First-principles data

[PET-OMAD-S (machine-learned potential)] In2TeS, sheet: energy of mixing from InS and InTe as such sheets = 3.513 meV/atom